Computed values

crystal & system & functional & remark & out-of-plane electric field in the film (negative if it opposes the polarization) [MV/cm] \\
\hline
TiN/o-Hf$_{0.5}$Zr$_{0.5}$O$_{2}$/TiN stack in short circuit ((001)-oriented Pca2_1 film, Ti-terminated (111) electrodes) & 8 cation planes thick, ordered alloy, rock-salt TiN strained to fit the film, abrupt single-domain model, polarization counted from cubic fluorite, with Al in place of the metal of the electrode's first plane at its top interface, polarized away from the top interface & TASK on r²SCAN+rVV10 geometries & not checked against measurements; the film became distorted at an interface & -3.4 \\
a shorted capacitor of polar (Pca21) Hf0.5Zr0.5O2 (001) between Mo(110) electrodes & 8 cation planes thick, ordered alloy, bcc Mo strained to fit the film, abrupt single-domain model, polarization counted from cubic fluorite & PBEsol on r²SCAN+rVV10 geometries & not checked against measurements & -0.4 \\
a shorted capacitor of wurtzite ZnO (0001) between N-ended HfN(111) electrodes & 8 cation planes thick, rock-salt HfN strained to fit the film, abrupt single-domain model & PBEsol on r²SCAN+rVV10 geometries & not checked against measurements; an electrode reconstructed; sensitive to the k-mesh; carriers spilled into the film in r2SCAN+rVV10, so barriers and fields reflect a pinned band edge, not the interface & 4.6 \\
shorted VN/KNbO$_{3}$/VN ferroelectric capacitor (tetragonal P4mm film, all layers (001)-oriented) & 17 cation planes thick, ending in KO, rock-salt VN strained to fit the film, started as one domain, polarity named as it started & RPBE on r²SCAN+rVV10 geometries & not checked against measurements; the film split into two opposed domains, so its polarization and field are only means; carriers spilled into the film in r2SCAN+rVV10, so barriers and fields reflect a pinned band edge, not the interface; rough, as the potential in the film isn't linear & -0.1 \\
TaN/o-ZrO$_{2}$/TaN stack in short circuit ((001)-oriented Pca2_1 film, Ta-terminated (111) electrodes) & 8 cation planes thick, rock-salt TaN strained to fit the film, abrupt single-domain model, polarization counted from cubic fluorite & RPBE on r²SCAN+rVV10 geometries & not checked against measurements; an electrode reconstructed & 4.1 \\
Pca2_1 Hf$_{0.5}$Zr$_{0.5}$O$_{2}$(001) ferroelectric capacitor with VN(110) top and bottom electrodes in short circuit & 8 cation planes thick, ordered alloy, rock-salt VN strained to fit the film, single domain, polarization counted from cubic fluorite & r²SCAN+rVV10 & not checked against measurements; the electrode is strained by up to 6.4%; an electrode reconstructed; an interface reacted & -0.8 \\
short-circuited Pt(111)/Pca2_1-Hf$_{0.5}$Zr$_{0.5}$O$_{2}$(001)/Pt(111) heterostructure & 8 cation planes thick, ordered alloy, fcc Pt strained to fit the film, abrupt single-domain model, polarization counted from cubic fluorite & RPBE on r²SCAN+rVV10 geometries & not checked against measurements; the electrode is strained by up to 5.7%; an electrode reconstructed & 2.3 \\
a shorted capacitor of wurtzite Al0.67Sc0.33N (0001) between Ti-ended TiN(111) electrodes & 8 cation planes thick, ordered alloy with zigzag chains of the rarer cation, rock-salt TiN strained to fit the film, single domain, with Al in place of the metal of the electrode's first plane at its top interface, polarized away from the top interface & LDA on r²SCAN+rVV10 geometries & not checked against measurements; the electrode is strained by up to 5.6%; an interface reacted & 6.0 \\